{"formula": "SrRu₂GeAs (100) surface", "sg": "I4mm", "case": "film thickness 6.3 Å", "xc": "PBEsol", "E_surf [J/m²]": 1.71}